Computed values

r2SCAN meta-GGA run on SnCoCu2Se4 (I-42m, tetragonal), +2.4% biaxial strain in the (110) plane, other dimensions held finished: density of states within about 0.2 eV of the Fermi level = 0.178 states/eV per atom, spin polarisation near the Fermi level = 1.61 %, largest spin moment on one atom = 2.259 μB
MACE-MPA-0+D3(BJ) (machine-learned potential) run on Tl2Ga2Se3Te (P3m1) finished: elastic constant C44 = 5.79 GPa
DFT (PBEsol) run on Ag2Ba3 (R-3, rhombohedral), +1% uniaxial strain along [11-20] finished: lattice constant a = 10.33 Å, lattice constant c = 18.94 Å, density = 5.330 g/cm³, mean distance to the nearest neighbour = 3.228 Å, shortest distance from Ba to its first shell of neighbours = 3.364 Å, longest distance from Ba to its first shell of neighbours = 4.049 Å
WC run on NiPdPtFe (Pmmm, orthorhombic), +2% uniaxial strain along [010], other dimensions held finished: magnetic moment = 1.16 μB per atom
PBE+U run on Cr4Sb2O9 (Pbam, orthorhombic) finished: largest spin moment on one atom = 3.080 μB
DFT (PBEsol) run on HfGe4SiN8 (C2/m, monoclinic), -1.5% uniaxial strain along [001] finished: electron effective mass = 0.25 electron masses
PBEsol+D3 run on post-perovskite Ga2O3 (remark: doubtful: it includes the strain energy of another functional's geometry) finished: energy relative to the C2/m structure = 169.3 meV/atom
DFT-LDA run on MnP-type IrSi (Pnma) finished: density of states within about 0.4 eV of the Fermi level = 0.367 states/eV per atom